4H-SiC [P63mc], Mg on Si's site next to interstitial F, on the hexagonal site of Si, net spin 0 μB at charge -1 and 1 μB at charge -2, in a metastable form at charge -1 / HISS (remark: a lower electronic state was found; one charge is never the lowest (negative U); such values missed their lab check) / Franck–Condon energy EFC in final charge state -1, from the ground-state geometry of initial charge state -2: 2.01 eV
N substituting for O near the a-SiO₂/a-InGaZnO₄ interface, site with 1 Ga and 2 In neighbors in amorphous InGaZnO₄, 1.3 Å away from interface 1 / TASK (remark: one site in one model; a metastable level in HSE06; the glass itself may hold the carrier; includes a wider rearrangement of the stack; a lower state of another sort isn't counted; not converged with the cell's size; an unsure charge correction; the same calculation in HSE06 missed its lab check) / (+5/+4) charge transition level above the VBM of amorphous InGaZnO₄: 0.84 eV
BN [F-43m], Pt on B's site / DD-RSH-CAM (remark: spin-orbit coupling matters here, and is left out; less sure for a partly filled d or f shell; a charge may not be stable) / charge-state transition level (3+/2+) referenced to the VBM: 0.05 eV / charge-state transition level (3+/2+) under the CBM: 6.49 eV
cobalt (Co) [Fm-3m], interstitial-interstitial C–H complex, 108-site cell, pair separation 4.31 Å, no common host neighbours, C with 6 and H with 6 Co neighbours / r2SCAN / C magnetic moment: 0.15 μB / H magnetic moment: 0.02 μB
AlN:Te (P6₃mc) with [Te] = 6.7×10²⁰ cm⁻³ (1.39% of N sites), dopants neutral and periodically arranged, cell fixed at undoped r2SCAN, Wyckoff site symmetry m, no SOC / TASK on r²SCAN geometries (remark: not checked against measurements) / net magnetisation per impurity atom: 1 μB / Te magnetic moment: 0.00 μB / moment carried by the atoms neighbouring tellurium: 0.16 μB
surface AlH(CH₃)₂ splitting into AlH(CH₃) and CH₃, all adsorbed, on Al/Ir-terminated IrAl(110) precovered with 2.9 PF₃ per nm², surface cell area 1.02 nm² / harmonic transition-state theory on optB88-vdW//rev-vdW-DF2 (remark: the same calculation in rev-vdW-DF2 missed its lab check on clean surfaces' barriers; the layer rearranges into a higher form than its reference, and a lower one may exist) / log10(sr) at 300 °C, with sr the reactive sticking coefficient without blocking by the layer: 0.0
tin-doped rutile GeO₂ (P42/mnm), 4.17% Ge-site substitution, 1.5×10²¹ cm⁻³, neutral dopants on a regular lattice, r2SCAN cell of the dopant-free crystal / r2SCAN (remark: not checked against measurements) / average linear lattice strain if the cell were allowed to relax: 0.416 % / Δc/c upon cell relaxation: 0.505 % / relative change in lattice parameter perpendicular to c at zero stress: 0.371 % / linear lattice dilation per unit dopant density: 2.79 Å3 / calculated change in Eg due only to the lattice strain from the dopants: -0.177 eV
•Si≡Si3 defect near the Al₂O₃/Si(001) interface, 0.5 Å into the Si from interface 2, the lower (001) face of Si against Al2O3, total charge 0, reaction: among the atoms of Si• + HCl, a step that breaks O-H / r2SCAN (remark: one path at one site in one model; the start was held apart, and is no minimum; the start differs between HSE06 and r2SCAN; not checked against measurements) / energy of the initial state with respect to the neutral dangling bond plus free HCl: 0.09 eV
a 3-atom In cluster on bare NiAl(110), lowest heaped or upright form / r²SCAN+rVV10 / min. d(In–In), intracluster: 3.04 angstrom / d_min(Ni_surf): 2.55 angstrom / net Bader charge of the cluster: 0.49 e / Hirshfeld net spin population N↑ − N↓ of the cluster: 0.0 μB / energy to detach the cluster from the support with its shape held frozen (positive if bound): 4.98 eV
the reaction Co(CH2CHCH2)(CO)3* → Co(CH2CHCH)(CO)3* + H* on Si-terminated CoSi2(111) precovered with 5.4 CH3 per nm², 1.49 nm² cell / harmonic transition-state theory on rev-vdW-DF2 (remark: this method missed its lab check on clean surfaces' barriers; the surface itself rearranges; any barrier to entering the layer is left out; may be too fast, as any rise to the separated fragments isn't counted) / log10(sr) at 300 °C, with sr the reactive sticking coefficient without blocking by the layer: -3.2
CaF2 [Fm-3m], Na on Ca's site next to interstitial F, in its lowest form at each charge / r2SCAN (remark: not checked against measurements) / relaxation volume in charge state 0: 12.2 Å3 / (dE_f/dε_∥)_min over orientations, (001) biaxial strain, tension positive, q = 0: -98 meV/% / largest (most positive or least negative) strain derivative of the formation energy among defect orientations, (001) biaxial tension, q = 0: -96 meV/% / minimum ∂E_form/∂ε over orientations, uniaxial tension along [110] with lateral relaxation, charge state 0: -28 meV/% / dE_f/dε for uniaxial stress ∥ [110] (ε > 0 in tension, q = 0, max. over orientations): -24 meV/%
monoclinic hafnia, substitutional Os on the Hf site, charge +3, spin 1/2, about C1 symmetry, nucleus: O with 1 Os at 2.16 Å, 3 Hf at 2.19 to 2.29 Å and 1 O at 2.47 Å, 2.16 Å from the atom with the most spin / PBEsol on HSE06 geometries / isotropic part of the ¹⁷O hyperfine tensor: -1.92 MHz / ¹⁷O dipolar hyperfine coupling T (A∥ = a_iso + 2T): -3.71 MHz / CQ(¹⁷O): -4.61 MHz / Voronoi atomic spin population ρ: 0.022 electrons